First-principles data

| compound | case | functional | remark | q_Bader(molecule) [e] | molecular bond distance d_mol [Å] | maximum displacement d_max of any glass atom [Å] | glass strain energy [eV] |
|---|---|---|---|---|---|---|---|
| porous organosilicate glass (SiCOH) with two methyl groups to three Si (modelled as Si27C18O45H54) | one HF molecule, at one cell's bottleneck, centred 2.59 Å from the nearest atom of the undisturbed glass, closest contact H to O 2.27 Å, at the transition state | r2SCAN+rVV10 | the glass is a bond-switching model; a lower path may be missing | -0.02 | 0.936 | 0.16 | 0.03 |